According to r2SCAN+rVV10, the reaction Si2H6(g) → Si2H5* + H* (dissociative adsorption) at two neighbouring rebonded atoms at a step's foot (bare Si and bare Si) on 2×1-reconstructed Si(001) with rebonded SB steps, otherwise H-terminated (slab model with a 4.73 nm² lateral cell) (remark: this method missed its lab check on barriers) has an activation energy from the adsorbed state of 0.08 eV, an ETS relative to separated reactants of -0.32 eV, a ΔE‡_rev of 2.28 eV and an overall reaction barrier, maximum energy rise from any state to a subsequent state of 0.08 eV. At the rev-vdW-DF2//r2SCAN+rVV10 level, the reaction HCOOH → O2CH* + H* (by O-H scission) on bare W(110) slab (1.13 nm² of surface per supercell) (remark: r2SCAN+rVV10 missed its lab check on barriers) shows an activation barrier from the adsorbed state of 0.70 eV and an ETS relative to the separated reactants of -1.09 eV. According to HSE06-D3(BJ)//r2SCAN+rVV10, the etch step (*O)SiF3 + CF4(g) → *OCF3 + SiF4(g) (CF4 breaking the last Si-O back bond; once the site has reacted with 2 HF) on α-cristobalite SiO2(101) surface with a coverage of 4.9 F/nm² (simulation box with 1.63 nm² in-plane area) (remark: r2SCAN+rVV10 missed its lab check on barriers) has an activation energy from the adsorbed state of 3.82 eV, a TS energy relative to isolated reactants of 3.73 eV, an E(TS) − E(adsorbed products) of 3.85 eV and an overall Ea (max. rise from any state to a later one, incl. desorption) of 3.82 eV. At the r2SCAN+rVV10 level, the etch step (*Ge)2(*SiH)GeH + H2O(g) → (*Ge)2(*SiH)Ge(OH) + H2(g) (H2O replacing H) on (100)-(2×1) Si0.5Ge0.5 with one H on each dimer atom (periodic surface cell, 1.22 nm² in area) (remark: this method missed its lab check on barriers; one random arrangement of the alloy) shows an activation energy from the adsorbed state of 1.67 eV, a transition state energy with respect to the separated reactants of 1.41 eV, a reverse reaction barrier with the products still adsorbed of 1.48 eV and an overall activation barrier including product desorption (maximum energy increase from any state to a subsequent one) of 1.67 eV. According to HSE06-D3(BJ)//r2SCAN+rVV10, the etch step *Al + *OH + HF(g) + HF(g) → *Al-F + HF(g) + H2O(g) (HF turning OH into H2O, with a second HF as the proton's relay) on AlN(0001) face with θ_OH = 3/4 and θ_H2O = 1/4 on the topmost Al sites (simulation box with 1.00 nm² in-plane area) (remark: not checked against measurements; a higher saddle may lie on the way; other bonds change too; the polar slab has an unscreened field; the saddle covers only a later part of the step; the surface is metastable, as it has a lower form) has an activation energy from the adsorbed state of 0.72 eV, a TS energy relative to isolated reactants of -0.84 eV and an overall Ea (max. rise from any state to a later one, incl. desorption) of 1.19 eV. According to RPBE//r2SCAN+rVV10, the reaction H2S(g) → SH* + H* (dissociative adsorption; SH goes to the In atom and H to the P atom) at the two atoms of one dimer (bare In and bare P) on InP (001) (clean, 2x4 mixed-dimer reconstruction) (slab model with a 2.77 nm² lateral cell) (remark: r2SCAN+rVV10 missed its lab check on barriers) has an activation energy from the adsorbed state of 0.21 eV, an ETS relative to separated reactants of 0.15 eV and a ΔE‡_rev of 0.92 eV. At the rev-vdW-DF2//r2SCAN+rVV10 level, the reaction Ru(EtCp)2 → Ru(EtCp)* + EtCp* (Ru(EtCp)2 = bis(ethylcyclopentadienyl)ruthenium) on (0001) surface of wurtzite CoO bearing 5.7 bridging OH groups per square nanometre, representing cobalt native oxide (1.40 nm² of surface per supercell) (remark: r2SCAN+rVV10 missed its lab check on barriers; a lower path may exist; the saddle covers only part of the step; this method nearly closes the oxide's gap) shows an activation barrier from the adsorbed state of 2.21 eV and an ETS relative to the separated reactants of 1.42 eV. At the HSE06-D3(BJ)//r2SCAN+rVV10 level, the reaction O-TiCl3* + H2O → O-TiCl2(OH)* + HCl (co-reactant's ligand exchange; following O-H* + TiCl4 → O-TiCl3* + HCl; the grafted Ti is bonded to one O and one OH of the surface) on amorphous InGaZnO4 with a surface OH concentration of 6.9 per nm² (slab model with a 1.16 nm² lateral cell) (remark: r2SCAN+rVV10 missed its lab check on barriers; one patch of a glass that a learned potential made) shows an activation energy from the adsorbed state of 0.60 eV, an ETS relative to separated reactants of -0.10 eV, a reverse activation barrier measured from the adsorbed final state of 0.21 eV and an effective energy barrier including the desorption step (largest climb from any state to any later state) of 0.78 eV. According to r2SCAN+rVV10, the etch step CF4(g) → CF3 (on 1 O) + F (on 2 Zn) (CF4 breaking its C-F bond) on clean wurtzite ZnO(10-10) surface (simulation box with 1.34 nm² in-plane area) (remark: not checked against measurements) has an activation energy from the adsorbed state of 2.14 eV, a TS energy relative to isolated reactants of 1.80 eV, a backward activation energy Ea,b of 3.51 eV and an effective barrier (largest energy rise from an earlier to a later state along the pathway) of 2.14 eV. At the PBE0-D3(BJ) on r2SCAN+rVV10 geometries level, the reaction Si-F + NH3 → Si-NH2 + HF of one molecule with one Si-F bond in amorphous fluorinated silicon oxide (SiOF) with 7 at.% fluorine (simulation cell Si36F8O68) (for the bond with the lowest-energy transition state found) (remark: barely checked against measurements; the glass is a bond-switching model; probably about 0.2 eV too low, to judge by coupled cluster on molecules) shows a transition-state energy above the molecule's lowest state beside the bond of 0.72 eV. According to r2SCAN+rVV10, the reaction MoCl5 → MoCl4* + Cl* on clean TiN(100) (1.16 nm² of surface per supercell) (remark: this method missed its lab check on barriers) has an activation barrier from the adsorbed state of 0.94 eV and an ETS relative to the separated reactants of -5.63 eV. According to HSE06-D3(BJ)//r2SCAN+rVV10, the reaction O-H* + O-Si(OEt)3* → (O)2Si(OEt)2* + EtOH (later ligand exchange; following O-H* + Si(OEt)4 → O-Si(OEt)3* + EtOH; the grafted Si is bonded to one O of the surface) on hydroxylated (0001) surface of α-Al2O3 with a bridging OH density of 15.3 nm⁻² (slab model with a 1.37 nm² lateral cell) (remark: r2SCAN+rVV10 missed its lab check on barriers) has an activation energy Ea of 1.24 eV and a reverse activation barrier measured from the adsorbed final state of 0.95 eV. According to optB88-vdW//r2SCAN+rVV10, the reaction Hf(NMe2)4 → Hf(NMe2)3* + NMe2* (Hf(NMe2)4 = tetrakis(dimethylamido)hafnium) on 0.25 ML O(hcp)/Ru(0001) in the (2×2) phase (1.01 nm² of surface per supercell) (remark: r2SCAN+rVV10 missed its lab check on barriers; crowded by its periodic images; the saddle may be that of another motion) has an activation barrier from the adsorbed state of 0.40 eV and an ETS relative to the separated reactants of -2.47 eV. According to HSE06-D3(BJ)//r2SCAN+rVV10, the etch step (*Ge)2(*GeH)GeH + HF(g) → (*Ge)2GeHF + *GeH2 (HF breaking the Ge-Ge dimer bond) on germanium (100) surface in the 2×1 reconstruction with one hydrogen atom at each end of every dimer (simulation box with 1.28 nm² in-plane area) (remark: r2SCAN+rVV10 missed its lab check on barriers) has an activation energy from the adsorbed state of 1.45 eV, a TS energy relative to isolated reactants of 1.30 eV and a backward activation energy Ea,b of 1.53 eV. According to HSE06-D3(BJ)//r2SCAN+rVV10 with a CCSD(T) cluster correction, the etch step (*N)2(*NH)SnF + HF(g) → (*N)2SnF2···*NH2 (HF adding across the Sn-N back bond (to *NH); Sn in place of the reacting Si atom) on β-Si3N4(0001) with NH2 and NH coverages of 6.0 and 6.0 nm⁻² (simulation box with 1.50 nm² in-plane area) (remark: r2SCAN+rVV10 missed its lab check on barriers; the saddle may be that of another motion) has an activation energy from the adsorbed state of 0.83 eV, a TS energy relative to isolated reactants of 0.11 eV and a backward activation energy Ea,b of 1.13 eV. According to r2SCAN on r2SCAN+rVV10 geometries, the reaction Si-OH + NH3 → Si-NH2 + H2O of one molecule with one Si-OH bond in amorphous SiO2 with one OH group to six Si (modelled as Si36O75H6) (at one 1.62 Å bond picked for a low product, with the attacked Si bonded to 4 O, and the leaving O to 1 H and 1 Si at an angle of 114° to the bond) (remark: barely checked against measurements; the glass is a bond-switching model; other bonds change too; probably about 0.2 eV too low, to judge by coupled cluster on molecules; the highest of 2 saddles; includes the molecule's move from another atom, where it may react more easily) has a transition-state energy above the molecule's lowest state beside the bond of 1.71 eV. At the r2SCAN+rVV10 level, the ligand transfer F* + BCl3 → Cl* + BFCl2, which hands Cl to a top In atom (originally bonded to 6 F) on InF3(01-12) (1.17 nm² cell) (remark: this method missed its lab check on barriers; a lower path may exist; the saddle may be that of another motion) shows an activation energy from the adsorbed state of 0.15 eV, a transition state energy with respect to the separated reactants of -0.39 eV, a reverse reaction barrier with an intermediate as the initial state of 0.87 eV and an overall activation barrier including product desorption (maximum energy increase from any state to a subsequent one) of 0.33 eV. At the RPBE//r2SCAN+rVV10 level, the reaction SiMe3Cl → SiMe3* + Cl* (dissociative adsorption) on bare HfO2(-111) slab of the monoclinic polymorph (slab model with a 1.31 nm² lateral cell) (remark: r2SCAN+rVV10 missed its lab check on barriers; a lower path may exist) shows an activation energy from the adsorbed state of 0.87 eV, an ETS relative to separated reactants of 1.08 eV, a ΔE‡_rev of 1.67 eV and an overall reaction barrier, maximum energy rise from any state to a subsequent state of 1.08 eV. According to HSE06-D3(BJ)//r2SCAN+rVV10, the reaction Sb (second layer) + Ge (top layer) → Sb (top layer) + Ge (second layer) (direct exchange between the top two layers; the two bonded atoms swap places directly, with no adatom or vacancy to help) on clean Ge-terminated Si(001)-(2×1) (slab model with a 2.36 nm² lateral cell) (remark: not checked against measurements) has an activation energy Ea of 1.38 eV, a ΔE‡_rev of 1.93 eV and an overall reaction barrier, maximum energy rise from any state to a subsequent state of 1.38 eV. At the HSE06-D3(BJ)//r2SCAN+rVV10 level, the ligand transfer O* + Hhfac → O-H* + hfac*, which hands hfac to a top Sn atom (originally bonded to 5 O) on SnO2 (rutile, P4₂/mnm, clean (110) surface) (periodic surface cell, 1.29 nm² in area) (remark: not checked against measurements; a lower path may exist; sensitive to the slab's thickness) shows an activation energy from the adsorbed state of 0.15 eV, a transition state energy with respect to the separated reactants of -1.32 eV, an activation barrier in the reverse direction of 1.73 eV and an overall activation energy, taken as the largest climb from any state to a later one of 0.15 eV. According to RPBE//r2SCAN+rVV10, the etch step CCl4(g) → CCl2 (on 1 O) + 2 Cl (each on 1 Ti) (CCl4 breaking its C-Cl bond) on TiO2 (rutile, P4₂/mnm, clean (110) surface) (periodic surface cell, 1.15 nm² in area) (remark: not checked against measurements; sensitive to the slab's thickness; the saddle may be that of another motion) has an activation energy from the adsorbed state of 1.04 eV, a transition state energy with respect to the separated reactants of 1.49 eV, an activation barrier in the reverse direction of 2.74 eV and an overall activation energy, taken as the largest climb from any state to a later one of 1.49 eV. At the r2SCAN on r2SCAN+rVV10 geometries level, the reaction Al-O + NH3 → Al-NH2 + H-O of one molecule with one Al-O bond in amorphous phase of HfAl2O5 (attack on Al bonded to 5 O, cleaving one typical 1.82 Å bond to O that links 3 Al, at 98° and 132° to that bond) (remark: barely checked against measurements; a learned potential made the glass; other bonds change too; probably about 0.2 eV too low, to judge by coupled cluster on molecules; the search is unsure in glasses with a metal; includes the molecule's move from another atom, where it may react more easily; the attacked bond doesn't fully break) shows a transition-state energy above the molecule's lowest state beside the bond of 1.55 eV. At the ωB97M-V//r2SCAN+rVV10 level, the reaction O-H* + ZnCl2 → O-ZnCl* + HCl (first ligand exchange) on hydroxylated β-Ga2O3(010) with a terminal-OH coverage of 5.8 per nm² and a bridging-OH coverage of 5.8 per nm² (slab model with a 1.37 nm² lateral cell) (remark: r2SCAN+rVV10 missed its lab check on barriers; a higher saddle may lie on the way; a lower path may exist; the saddle covers only a later part of the step) shows an Ea (relative to the path's starting point) of 1.20 eV, an ETS relative to separated reactants of -0.60 eV and a reverse activation barrier measured from the adsorbed final state of 0.67 eV. At the RPBE//r2SCAN+rVV10 level, the etch step *Ir + *F → IrF(g) (the Ir is an adatom, and takes F from the terrace) on Ir(111) with a terrace F density of 1.0 per nm² (periodic surface cell, 1.02 nm² in area) (remark: not checked against measurements; another form of the site takes a further ligand with no barrier; its electronic state is in doubt; the saddle may be that of another motion) shows an energy barrier of 0.37 eV and a reverse reaction barrier with the products still adsorbed of 0.46 eV.